Calculated properties

| formula | case | theory | remark | 298 K enthalpy referenced to the isolated reactants [kJ mol⁻¹] |
|---|---|---|---|---|
| product complex of the gas-phase protolysis Cu(hfac)(cod) + HI → Cu(cod)I + Hhfac | singlet; Hhfac: hexafluoroacetylacetone (enol), cod: 1,5-cyclooctadiene, hfac: hexafluoroacetylacetonate | ωB97M-V//ωB97X-D3(BJ) | not checked against measurements | -49.5 |
| product complex of the gas-phase protolysis Ir(hfac)(CO)2 + CH3OH → Ir(CH3O)(CO)2 + Hhfac | singlet; Hhfac: hexafluoroacetylacetone (enol), hfac: hexafluoroacetylacetonate | PW6B95-D3(BJ)//ωB97X-D3(BJ) | not checked against measurements | 85.4 |
| encounter complex for gas-phase conversion of ZrH2Cl2 and SiH4 into ZrH3Cl and SiH3Cl by ligand exchange | multiplicity = 1 | ωB97M-V//ωB97X-D3(BJ) | not checked against measurements | -37.1 |
| encounter complex for gas-phase conversion of SiHI2CH3 and Al(CH3)3 into SiI2(CH3)2 and AlH(CH3)2 by ligand exchange | multiplicity = 1 | PBE0-D3(BJ)//ωB97X-D3(BJ) | not checked against measurements | -30.8 |
| reaction intermediate on the gas-phase addition pathway from MoOCl3 and BCl3 to Mo(BCl2O)Cl4 | doublet, before the old bond breaks but after the new one forms | PW6B95-D3(BJ)//ωB97X-D3(BJ) | not checked against measurements | -20.2 |
| intermediate of the gas-phase protolysis Pt(CH3)3Cp + HI → Pt(CH3)2CpI + CH4 | singlet electronic state, Pt still bonded to C and H newly bonded to C, no other reacting bonds present | PW6B95-D3(BJ)//ωB97X-D3(BJ) | not checked against measurements | 81.2 |
| reactant complex of the gas-phase oxidative addition Rh(hfac)(CO) + HI → RhH(hfac)I(CO) | singlet; hfac: hexafluoroacetylacetonate | PBE0-D3(BJ)//ωB97X-D3(BJ) | not checked against measurements | -106.7 |
| the product complex of the gas-phase ligand exchange WH3Br2 + AlH3 → WH4Br + AlH2Br | doublet | PBE0-D3(BJ)//ωB97X-D3(BJ) | not checked against measurements; strong spin-orbit coupling is left out | -202.7 |
| the product complex of the gas-phase abstraction MoOCl4 + GeH3 → MoOCl3 + GeH3Cl | doublet | r2SCAN-D4//ωB97X-D3(BJ) | not checked against measurements | -207.4 |
| the product complex of the gas-phase protolysis Sn(N(CH3)2)4 + HCl → Sn(N(CH3)2)3Cl + HN(CH3)2 | singlet | r2SCAN-D4//ωB97X-D3(BJ) | not checked against measurements | -135.4 |
| encounter complex for gas-phase conversion of RuOF4 and SiH2Cl2 into RuOClF3 and SiH2ClF by ligand exchange | multiplicity = 1 | r2SCAN-D4//ωB97X-D3(BJ) | not checked against measurements | -11.2 |
| the reactant complex of the gas-phase ligand exchange ScBr3 + In(CH3)3 → Sc(CH3)Br2 + In(CH3)2Br | singlet | PW6B95-D3(BJ)//ωB97X-D3(BJ) | not checked against measurements | -88.2 |
| post-reaction complex of the gas-phase protolysis TaH(CH3O)4 + H2 → TaH2(CH3O)3 + CH3OH | multiplicity = 1 | PBE0-D3(BJ)//ωB97X-D3(BJ) | not checked against measurements | 83.4 |
| reaction intermediate of Ti(CH3)Cl3 + AlH(CH3)2 → TiHCl3 + Al(CH3)3 (ligand exchange, gas phase) | S = 0, new bonds formed and old bonds not yet broken | r2SCAN-D4//ωB97X-D3(BJ) | not checked against measurements | -56.7 |
| reactant complex of the gas-phase oxidative addition Ru(acac)2(CO) + SiH2Cl2 → RuH(SiHCl2)(acac)2(CO) | singlet; acac: acetylacetonate | PBE0-D3(BJ)//ωB97X-D3(BJ) | not checked against measurements | -42.3 |
| product complex of the gas-phase abstraction Rh(EtCp)(CO)2 + O → Rh(cyclo[C(CH2CH2)CHCHCHCH])(CO)2 + OH | triplet state | PW6B95-D3(BJ)//ωB97X-D3(BJ) | not checked against measurements | -76.8 |